Simulation summary

crystal  symmetry  method  remark  formation energy per atom [eV/atom]
trigonal AsGa₃PSb  P3m1  DFT-r2SCAN  -  -0.34
In2Sb2S3Se3  R3m  DFT (LDA)  doubtful: it includes the strain energy of another functional's geometry  -0.41
orthorhombic CuP₃Pb₂  Imm2  DFT-HSE06  doubtful: it includes the strain energy of another functional's geometry  0.16
In3PAsBi  Imm2  DFT-PBEsol  -  -0.06
SrAgGe3  I4mm  DFT-PBEsol  -  -0.34
Rh2Cl2I3Br  P1  r²SCAN+D3(BJ)  -  -0.74
orthorhombic BaCa₃S₄  Cmmm  TM  doubtful: it includes the strain energy of another functional's geometry  -2.22
orthorhombic B₂CoNi  Pmn2₁  PET-OMat-S (machine-learned potential)  -  -0.31
tetragonal BaBr₄Cl₄Sr₃  I4mm  DFT-HSE06  -  -2.54
hexagonal AuIn₂PtTi₂  P6̄m2  DFT-PBEsol  -  -0.45
orthorhombic CoMo  Pmma  DFT-HSE06  -  0.48
tetragonal Ag₂GeMgO₄  I4̄  DFT-r2SCAN  -  -1.48
trigonal Ta₃TiW₂  P3m1  DFT-HSE06  doubtful: it includes the strain energy of another functional's geometry  0.01
La2Rh  R-3m  DFT-r2SCAN  -  -0.60
orthorhombic Mo₃V  Cmcm  DFT-HSE06  doubtful: it includes the strain energy of another functional's geometry  -0.10
trigonal BiCdCl₆Tl  P312  DFT-r2SCAN  -  -1.25